DFT results

When the reaction O-H* + SiH(NMe2)3 → O-SiH(NMe2)2* + HNMe2 (SiH(NMe2)3 = tris(dimethylamino)silane) on methylated a-SiO2 (SiOCH model) with 2.8 Si-CH3 and 1.4 OH per nm² (surface cell area 1.45 nm²) is calculated with optB88-vdW//r2SCAN+rVV10 (remark: r2SCAN+rVV10 missed its lab check on barriers; a higher saddle may lie on the way; one patch of a glass that a learned potential made; the slab may have a lower form), the activation barrier (from the adsorbed state) is 0.46 eV and the transition-state energy (relative to the separated reactants) is -0.60 eV.
We ran RPBE//r2SCAN+rVV10 on the reaction Si3H8(g) → Si2H5* + SiH3* (dissociative adsorption) at neighbouring atoms of two dimers in one row (bare Si and bare Si) on otherwise H-covered Si(001)-2×1 (2.36 nm² cell) (remark: r2SCAN+rVV10 missed its lab check on barriers) and found that its activation barrier (from the adsorbed state) is 0.19 eV, its transition-state energy (relative to the separated reactants) is 0.53 eV, its reverse barrier is 2.49 eV and its overall barrier (largest rise from any state to a later one) is 0.53 eV.
We ran r2SCAN+rVV10 on the reaction SiHCl(g) + H* → SiH2Cl* (insertion in a surface bond) at a surface Ge atom next to Ge on Si(001)-(2×1):H (2.36 nm² supercell) (remark: not checked against measurements; a lower path may exist) and found that its activation barrier (from the adsorbed state) is 0.15 eV, its transition-state energy (relative to the separated reactants) is -0.80 eV and its reverse barrier is 1.88 eV.
When the etch step (*N)2(*NH)Si(NH2) + SF4(g) → (*N)2(*NH)SiF + SF3(NH2)(g) (SF4 replacing NH2) on β-Si3N4(0001) with surface densities of 6.0 NH2/nm² and 6.0 NH/nm² (1.50 nm² supercell) is calculated with ωB97M-V//r2SCAN+rVV10 (remark: r2SCAN+rVV10 missed its lab check on barriers), the activation barrier (from the adsorbed state) is 1.43 eV, the transition-state energy (relative to the separated reactants) is 0.97 eV and the reverse barrier (from the adsorbed products) is 3.12 eV.
When the etch step (*Ge)2(*GeH)GeH + HF(g) + NH3(g) → (*Ge)2(*GeH)GeF + H2(g) + NH3(g) (HF replacing H, with NH3 as the proton's relay) on (2×1)-reconstructed Ge(100) surface with each dimer atom capped by a single H (cell area 1.28 nm²) is calculated with rev-vdW-DF2//r2SCAN+rVV10 (remark: r2SCAN+rVV10 missed its lab check on barriers), the activation barrier (from the adsorbed state) is 1.13 eV, the transition-state energy (relative to the separated reactants) is 0.18 eV and the reverse barrier (from the adsorbed products) is 1.03 eV.
We ran RPBE//r2SCAN+rVV10 on the ligand transfer F* + AlCl2(CH3) → Cl* + AlFCl(CH3), which hands Cl to a top Hf atom (originally bonded to 5 F and 1 O) on amorphous HfO2 with 6.7 F per nm² (1.19 nm² cell) (remark: r2SCAN+rVV10 missed its lab check on barriers; a higher saddle may lie on the way; one patch of a glass that a learned potential made; the surface is metastable, as it has a lower form; this method's largest rise lies between other states) and found that its activation barrier (from the adsorbed state) is 0.38 eV, its transition-state energy (relative to the separated reactants) is -0.49 eV, its reverse barrier (from the adsorbed products) is 0.35 eV and its overall barrier (largest rise from any state to a later one, desorption included) is 0.93 eV.
We ran HSE06-D3(BJ)//r2SCAN+rVV10 on the reaction [C4H12NSi]* + Mo(PhEt)2 → [C4H12NSi]Mo(PhEt)* + PhEt (Mo(PhEt)2 = bis(ethylbenzene)molybdenum) at a full inhibitor layer of bis(dimethylamino)dimethylsilane (bound by SiMe2(NMe2)2 + H* → SiC4H12N* + C2H7N; 1.8 per nm²), less one molecule per cell, on a-Al2O3 (7.2 OH/nm²) (surface cell area 1.11 nm²) (remark: not checked against measurements; crowded by its periodic images; from a constrained structure, not a true saddle; one patch of a glass that a learned potential made; the slab has a lower form) and found that its activation barrier (from the adsorbed state) is 3.34 eV.
When the reaction HfCl4 → HfCl3* + Cl* on hydroxylated monoclinic ZrO2(-111), with 4.5 bridging OH per nm² (1.33 nm² cell) is calculated with optB88-vdW//r2SCAN+rVV10 (remark: r2SCAN+rVV10 missed its lab check on barriers; an unconfirmed saddle; includes a rearrangement of the surface; the saddle may be that of another motion), the activation barrier (from the adsorbed state) is 1.28 eV.